Calculated properties

Crystal; Symmetry; System; Functional; Remark; Result
monoclinic In2BAs3; Cm; -; GGA-PBEsol; -; electronic density of states near the Fermi level (within about 0.4 eV) 0.050 states/eV per atom
CdInGaSe4; I-4; -; GGA-PBEsol; -; "mass per unit volume 5.499 g/cc; mean distance to the closest neighbouring atom 2.483 Å; lattice parameter a 5.720 Å; cell length c 11.31 Å; mean interatomic distance between indium and its 4 nearest neighbouring atoms 2.610 Å; mean interatomic distance between gallium and its 4 nearest neighbouring atoms 2.425 Å"
rhombohedral In2PAs; R3m; (11-20)-oriented surface, thickness t = 4.3 Å; HSE; -; ionization potential (IP) 5.7 eV
In2O3; -; (0001)-cut slab, ~10 Å thick, outermost In replaced by Y; HSE06@PBE; -; theoretical smallest valence-to-conduction band gap at the same k-point 3.517 eV
trigonal Al6N5P; P3m1; neutral N vacancy (V_N) (site 5 of 5), 36-atom simulation cell, with respect to the elemental phases; GGA-PBEsol; -; formation energy E_f 5.8 eV
rock-salt PbSe; Fm-3m; (001)-oriented surface, thickness t = 12.2 Å; PW91; -; surface energy σ 0.2 J/m²
monoclinic Hf3TaTi4Si8; Pm; -; GGA-PBEsol; -; "lattice parameter a 5.074 Å; lattice constant b 3.664 Å; cell length c 13.46 Å"
trigonal Mg4GeSiO8; P3m1; neutral antisite Si on the Mg sublattice (Si_Mg) (site 1 of 2), 28-atom simulation cell, with respect to the elemental phases; GGA-PBE; -; formation energy E_f 5.1 eV
trigonal Hf2ZrCN2; P-3m1; neutral antisite C on the N sublattice (C_N), 24-atom simulation cell, with respect to the elemental phases; MACE-MPA-0 (machine-learned potential); -; formation energy E_f 1.3 eV
monoclinic Ga3AlN2P2; Cm; (010)-oriented surface, thickness t = 3.5 Å; DFT-LDA; -; theoretical band gap 2.4 eV
RbCuBr3; Pbcn; (010) surface, 12.2 Å film; DFT-LDA; not the ground state; "electronic density of states near the Fermi level (within about 0.2 eV) 0.737 states/eV per atom; maximum local spin moment 0.000 μ_B"
cubic VC; -; -; LAK; -; electronic density of states near the Fermi level (within about 0.4 eV) 0.541 states/eV per atom